Zr0.8Si0.2O1.71N0.19/gallium nitride / r2SCAN with hybrid band edges (remark: a learned potential made the glass) / hole barrier from GaN into Zr0.8Si0.2O1.71N0.19: 0.541 eV
Ti5Si4 (001)/tellurium dioxide (101) interface / r2SCAN+rVV10 with HSE06 band edges (remark: this method failed a lab check: a barrier's change between two metals on one substrate) / electron Schottky barrier: 1.53 eV / hole Schottky barrier: 2.59 eV
InAlP (In fraction 0.8125)/CdMgSe (Cd fraction 0.4375) on a (110) ZnSe0.375Te0.625 substrate / HSE06+SOC (remark: this method failed a lab check: barrier for electrons) / electron barrier from In0.8125Al0.1875P into Cd0.4375Mg0.5625Se: 0.126 eV
tin (100)/β-gallia-structured gallium oxide (010) interface / r2SCAN+rVV10 with HSE06 band edges / electron Schottky barrier: 0.91 eV